Calculated properties

| Formula | Symmetry | Case | Theory | Remark | Result |
|---|---|---|---|---|---|
| CsMnVF6 | P-31c, trigonal | - | SevenNet-0 (machine-learned potential) | - | volume 19.9 Å³/atom |
| InGa3P2Sb2 | Cmm2, orthorhombic | P1 configuration | DFT-PBEsol | - | energy relative to the Cmm2 order 0.000 meV/atom |
| CaMn2O5 | Pmmn, orthorhombic | - | MS2 | - | net magnetic moment 0.00 μB/atom |
| C6H5BrN2 | P-1, triclinic | - | DFT (LDA) | doubtful | hole mass (harmonic mean over directions) 3.711 m_e |
| CrCoPt2 | P4/mmm | +4.5% biaxial strain in the (001) plane, other dimensions held | HSE12s | doubtful: it relaxed to a cell whose proportions differ from the given one's by over 8% | calculated band gap 0.00 eV |
| Fe6BSi2 | P-62m | -1.5% biaxial strain in the (0001) plane | DFT-HSE06 | - | volume 10.9 Å³/atom |
| Zr2FeCo | P4/mmm, tetragonal | - | MACE-MPA-0 (machine-learned potential) | - | elastic constant C44 36.77 GPa; Poisson's ratio (Hill average) 0.339; longitudinal speed of sound in a polycrystal 4.965 km/s; transverse speed of sound in a polycrystal 2.450 km/s; elastic Debye temperature 324.0 K |
| Li9Mg2CdO3 | P-3m1, trigonal | - | DFT-PBEsol | - | volume 13.3 Å³/atom |
| Ta2GeSeTe | P3m1, trigonal | - | LDA (VWN) | - | density of states within about 0.2 eV of the Fermi level 0.325 states/eV per atom |
| IrNi2Ge4 | R-3m, rhombohedral | - | PET-OMat-S (machine-learned potential) | - | volume 15.5 Å³/atom |
| Ti2Cu3 | P4/nmm, tetragonal | +3.6% (001) biaxial strain, out-of-plane dimension fixed | PBEsol+DMFT | - | largest lasting moment of a d shell in the paramagnet 0.374 μB; largest instantaneous moment of a d shell 1.707 μB; mass enhancement of the quasiparticles 1.409 |
| HfTi2Pt4Sb4 | Fmm2 | - | DFT-PBEsol | doubtful: it relaxed to a cell whose proportions differ from the given one's by over 8% | calculated band gap 0.81 eV |
| ThCr2Si2-type BaRh2As2 | - | +2% uniaxial deformation along [001] | PET-MAD-S 1.6 (machine-learned potential) | - | volume 21.7 Å³/atom |
| IrCu6 | R-3m, rhombohedral | - | SevenNet-l3i5 (machine-learned potential) | - | volume 12.4 Å³/atom |
| Sr2AuO2I | R-3m, rhombohedral | - | DFT (LDA) | - | volume 23.2 Å³/atom |
| WRuNiSi3 | R3m | - | PET-OMat-S (machine-learned potential) | - | bulk modulus 168 GPa |